Simulation summary

When the reaction B-O + H2 → B-H + H-O of one molecule with one B-O bond in BPSG oxide with atomic ratios B/Si = 3/14 and P/Si = 2/14 (simulation cell Si28B6P4O75) (min. found across such bonds) is calculated with PBE0-D3(BJ) on r2SCAN+rVV10 geometries (remark: barely checked against measurements; the glass is a bond-switching model; probably about 0.2 eV too low, to judge by coupled cluster on molecules; the attacked bond doesn't fully break), the E_TS (vs. free gas + empty glass) is 0.83 eV. We ran r2SCAN-D4//PBE0-D3(BJ) on the gas-phase reaction Se(OtBu)2 → Se(OH)(OtBu) + Me2C=CH2 (remark: not checked against measurements) and found that its ΔH‡_298K for a single step is 182.1 kJ mol⁻¹. We ran rev-vdW-DF2 with HSE06 band edges on F on Se's site in gamma-InSe in R3m (on the 3a site with 3 In neighbours at a mean 2.65 Å, with the pure elements as reservoirs) (remark: not checked against measurements) and found that its formation energy ΔE_f with the Fermi level at the center of the bandgap is -1.51 eV and its defect charge state q (E_F at midgap) is 1 e. We ran ωB97M-V//ωB97X-D3(BJ) on gaseous WF5(OiPr) (name: pentafluoro(isopropoxo)tungsten) and found that its anion energy change on optimisation from the neutral molecule's geometry is -0.53 eV. When the reaction O-[C3H9Si]* + HfCl4 → O-HfCl3* + [C3H9Si]Cl at a full inhibitor layer of (dimethylamino)trimethylsilane (bound by SiMe3(NMe2) + H* → SiC3H9* + C2H7N; 2.7 per nm²), less one molecule per cell, on native oxide of tungsten, modeled as amorphous WO3 with 4.1 OH per nm² (10 Pa gas pressure, 1.46 nm² cell) is calculated with transition-state theory on rev-vdW-DF2//r2SCAN+rVV10 (remark: not checked against measurements; one patch of a glass that a learned potential made; with estimated vibrations), the log10 of the rate constant from the adsorbed state in s⁻¹ at 250 °C is -6.5. We ran LAK ΔSCF on r2SCAN geometries on an In atom (with a share of the trapped electrons; neighbours O at 2.14, 2.18, 2.19, 2.22 and 2.38 Å; nearest metal Ga at 2.68 Å; 1.9 Å from the defect) at an O vacancy (charge 0; the missing O was bonded to 2 In and 2 Ga; nearest metals Ga at 1.5 Å, In at 1.9 Å, In at 2.3 Å, Ga at 2.5 Å and Ga at 3.4 Å) in a-In-Ga-O (cation ratio In:Ga = 1:2) (remark: not checked against measurements; a learned potential made the glass) and found that its ΔBE(In 3d) relative to the In mean in the defect-free film is -0.67 eV. When the reaction nPrCOOH → C4H7O2* + H* (by C-H scission; nPrCOOH = butanoic acid) on clean W(110) (cell footprint 1.13 nm²) is calculated with RPBE//r2SCAN+rVV10 (remark: r2SCAN+rVV10 missed its lab check on barriers), the TS energy relative to separated reactants is 0.10 eV. We ran HSE06-D3//r2SCAN+rVV10 on BF3 on the (0001) face of hydroxylated hexagonal La2O3 with 10.0 OH/nm² (molecular adsorption, coverage 0.83 nm⁻²) (remark: not checked against measurements; one of several forms of this termination; the surface is metastable, as it has a lower form) and found that its adsorption energy, defined as E(adsorbate/surface) − E(surface) − E(free adsorbate) is -2.44 eV. When F-decorated O vacancy near the interface of amorphous Al2O3 on amorphous InGaZn4O7 (1.0 Å deep in a-InGaZn4O7, measured from interface 1) is calculated with HSE06 (remark: one site in one model; not checked against measurements), the binding energy E_b referenced to an isolated F atom, positive for a bound state, with the defect charge unchanged at +1 is 6.27 eV. We ran r2SCAN+rVV10 on an unsupported (011) thin film of polar orthorhombic HfO2 (space group Pmn21) with a thickness of 5 metal-atom layers (indexed on a 3.4 × 5.1 × 3.8 Å cell, 1×2 cell, with 1 × (O²⁻ added on the positive face and O²⁻ taken off on the negative face) per 87 Å² cell) (remark: not checked against measurements; it may have no barrier to the lower form; only metastable) and found that its ΔE_vac (P+ surface minus P− surface) is -0.54 eV. When a Zn atom (bonded to 4 O; 3.89 Å from the defect) at an O vacancy holding one H (charge +1; as H on metal; the missing O was bonded to 1 In, 1 Ga and 1 Zn; nearest metals Ga at 1.5 Å, Zn at 2.4 Å, In at 3.3 Å, Zn at 3.4 Å and Zn at 3.4 Å) in low-density amorphous InGaZnO4 (5.24 g/cm³) is calculated with r2SCAN (remark: not checked against measurements; a learned potential made the glass; without the cell's charged background, about 0.2 eV higher per unit of positive charge; with the core hole its sign may differ), the Zn 1s binding energy shift without final-state effects, relative to the Zn average in the defect-free film is 0.31 eV and the initial-state Zn 1s core-level binding energy shift relative to the same atom in the defect-free structure is 0.10 eV. When B19 AuCd in Pmma is calculated with HSE06 (remark: not checked against measurements), the ρ₀λ product along a (constant mean free path approximation) is 9.02 ×10⁻¹⁶ Ω m², the ρ₀λ product along b (constant mean free path approximation) is 9.45 ×10⁻¹⁶ Ω m², the ρ₀λ product along c (constant mean free path approximation) is 9.86 ×10⁻¹⁶ Ω m² and the direction-averaged ρ₀λ product (constant mean free path approximation) is 9.43 ×10⁻¹⁶ Ω m². When one chlorine atom replacing silicon 2.1 Å into CsCl-type RuSi from the (110) facet terminated by ruthenium and silicon is calculated with BEEF-vdW on rescaled rev-vdW-DF2 geometries (remark: the same calculation in rev-vdW-DF2 missed its lab check on pure metals), the substitution energy of Cl for Si (Cl referenced to gas-phase HCl minus ½ H2, Si to solid Si) is 4.76 eV and the segregation energy relative to the equivalent site 4.2 Å below the surface (negative if this site is favored) is -0.33 eV. We ran PBE0-D3(BJ)//ωB97X-D3(BJ) on the gas-phase dissociative electron attachment e⁻ + Si(nBu)Cl3 → SiCl3⁻ + nBu (remark: not checked against measurements) and found that its thermochemical threshold at 0 K is 0.95 eV. When germanium incorporated on the aluminum sublattice paired with an aluminum vacancy in sapphire (Al2O3) (charge 0, spin 1, about C1 symmetry, nucleus: Al with 6 O at 1.82 to 1.99 Å, 1.94 Å from the atom with the most spin) is calculated with r2SCAN on HSE06 geometries (remark: the ground state is unsure; the isotropic part lacks core polarization), the ²⁷Al isotropic hyperfine coupling constant is -9.90 MHz and the b(²⁷Al) = (A_∥ − A_iso)/2 is 0.50 MHz. We ran PBEsol ΔSCF on r2SCAN+rVV10 geometries on a surface Si atom (bonded to 4 Ni and Si, and to Zn of the adsorbate; 0.2 Å above the adsorbate-free surface's top heavy atom; one of 2 alike) beside reacted ZnEt2 (split into C2H5Zn (on Ni and Si) and C2H5 (on Si)) on bare (010) surface of NiSi (space group Pnma, b < a and b < c) (θ = 0.44 nm⁻²) (remark: its lab check passed, but had no case like this; the thin slab distorts; the surface is metastable, as it has a lower form; other products may be lower) and found that its BE(Si 2p3/2) relative to the Fermi edge with single-line experimental calibration is 99.13 eV and its Si 2p3/2 CLS relative to the substrate component is -0.64 eV. We ran r2SCAN+rVV10 on the etch step (*O)3SiBr + HF(g) + H2O(g) → (*O)2SiBrF + *OH + H2O(g) (HF breaking the Si-O back bond, with H2O as the proton's relay) on (101)-oriented α-cristobalite SiO2 with 4.9 single surface silanol groups per square nanometer (computational cell spanning 1.63 nm² in the surface plane) (remark: not checked against measurements; a better way to the gas may need less) and found that its desorption energy of the gas-phase product is 0.75 eV. When a surface N atom (bonded to 3 Si, and to Al of the adsorbate; 0.1 Å below the adsorbate-free surface's top heavy atom) beside reacted AlMe2Cl (split into CH3Al (on N), CH3 (on Si) and Cl (on Si)) on bare (10-10)-oriented β-Si3N4 surface (θ = 0.76 nm⁻²) is calculated with r2SCAN+rVV10 (remark: other products may be lower), the d_min(N–Si) is 1.79 Å, the longest N-Si bond distance is 1.80 Å and the interatomic distance of the N-Al bond (substrate to adsorbate) is 2.22 Å. We ran PBE0-D3(BJ)/SMD//B3LYP-D4 on the aqueous cleavage of the Si-O bond of Si(OPO(OH)2)(OSiH3)2-OSiH3 (a cluster model of SiO2) by HF2⁻ (3 additional explicit H₂O, etchant at 1 mol L⁻¹, associative reaction path) (remark: this method missed its lab check; the change with temperature is unreliable) and found that its log10(k_Eyring/s⁻¹) per bond at 80 °C with 1 mol/L etchant is 7.4. We ran HSE06 on r2SCAN geometries on an O atom (bonded to 1 In and 2 Ga; 3.35 Å from the defect) at an O vacancy (charge +2; the missing O was bonded to 1 In, 1 Ga and 2 Zn; nearest metals Zn at 1.9 Å, Ga at 2.0 Å, In at 2.0 Å, Zn at 2.7 Å and Zn at 3.7 Å) in a-InGaZnO (In:Ga:Zn = 2:1:1) (remark: such values missed their lab check; a learned potential made the glass; includes a lasting rearrangement of the glass) and found that its ¹⁷O C_Q is 5.18 MHz. When the reaction BCl* + H* → HCl* + B* on Co(0001) is calculated with optB88-vdW//rev-vdW-DF2 (remark: not checked against measurements), the reaction energy with each species adsorbed separately is 2.02 eV. When Au adsorbed on free-standing single-layer 2H-WS2 is calculated with dielectric-dependent range-separated hybrid r2SCAN, the lowest-energy charge state for a mid-gap Fermi level is 0.00 e, the upper end of the range of stable charges is 1 e and the stable charge state, min. is -1 e. When gaseous CrS (name: chromium monosulfide) is calculated with binary-encounter-Bethe (BEB) theory on Hartree-Fock orbitals with an ωB97M-V threshold (remark: not checked against measurements; its ionization threshold is unsure; Hartree-Fock's electronic state may differ from DFT's; spin-contaminated), the electron-impact total ionization cross section (TICS) at 50 eV is 7.64 Å², the electron-impact total ionization cross section (TICS) at 70 eV is 7.71 Å², the electron-impact total ionization cross section (TICS) at 100 eV is 7.32 Å², the electron-impact total ionization cross section (TICS) at 200 eV is 5.73 Å², the electron-impact total ionization cross section (TICS) at 500 eV is 3.40 Å² and the electron-impact total ionization cross section (TICS) at 1000 eV is 2.08 Å². We ran r2SCAN+rVV10//rev-vdW-DF2 on the reaction NH* + O* → OH* + N* on Al/Rh-terminated RhAl(110) (remark: not checked against measurements) and found that its reaction energy with each species adsorbed separately is 1.05 eV.